DFT results

Q: What does r2SCAN molecular dynamics give for the recoil ejection of HfF from the surface of hydroxylated monoclinic HfO2(001), with 7.6 bridging OH per nm², then modified (added HF: 5.7 per nm²) (centre-of-mass kick of 13.02 eV on HfF along the outward normal, anchored by 5 Hf-O and 1 Hf-F bonds, Hf 1.93 Å under the highest atom, 1.06 nm² cell, 0 K, one trajectory, fragment defined as the kicked atoms plus attached ligands, excluding any that came off) (remark: may be off, as the trajectory didn't conserve energy well)?
A: The height of the departing fragment above its starting position at 14.8 fs is 0.51 Å, the height of the departing fragment above its starting position at 31.3 fs is 1.02 Å, the height of the departing fragment above its starting position at 50.8 fs is 1.53 Å, the height of the departing fragment above its starting position at 73.3 fs is 2.02 Å, the height of the departing fragment above its starting position at 103.3 fs is 2.50 Å and the height of the departing fragment above its starting position at 148.3 fs is 3.01 Å.

Task: estimate the r2SCAN molecular dynamics result for the recoil ejection of Cl from the surface of (0001) surface of α-quartz SiO2 bearing 9.7 geminal silanols per nm², with 4.2 HCl per nm² added (kick along the outward normal to the Cl atom, which has no covalent bonds to the surface and lies 1.03 Å below the highest atom, 1.44 nm² cell at 0 K, one trajectory after a recoil of 2.07 eV, the departing fragment being the kicked atoms with any ligands that hung on them, less any that have broken away) (remark: may be off, as the trajectory didn't conserve energy well).
Answer: height of the departing fragment above its starting position at 16.3 fs 0.53 Å, height of the departing fragment above its starting position at 32.8 fs 1.02 Å, height of the departing fragment above its starting position at 52.3 fs 1.54 Å, height of the departing fragment above its starting position at 73.3 fs 2.02 Å, height of the departing fragment above its starting position at 98.8 fs 2.52 Å and height of the departing fragment above its starting position at 125.8 fs 3.02 Å

Q: What does r2SCAN molecular dynamics give for the recoil ejection of F from the surface of HF-modified H-Si(111) (originally one H on each top Si, 2.6 HF/nm² added) (kick along the outward normal to the F atom, which has 1 F-Si bond to the surface and is outermost, 1.15 nm² cell at 0 K, one trajectory after a recoil of 4.881 eV, the departing fragment being the kicked atoms with any ligands that hung on them, less any that have broken away)?
A: The height of the departing fragment above its starting position at 7.88 fs is 0.54 Å, the height of the departing fragment above its starting position at 16.75 fs is 1.03 Å, the height of the departing fragment above its starting position at 33.25 fs is 1.52 Å, the height of the departing fragment above its starting position at 55.75 fs is 2.02 Å and the height of the departing fragment above its starting position at 142.75 fs is 2.50 Å.